{"formula": "gaseous borazine", "xc": "ωB97X-D3(BJ)", "net charge on each BH group from Hirshfeld population analysis [e]": 0.14, "net charge on each NH group from Hirshfeld population analysis [e]": -0.14}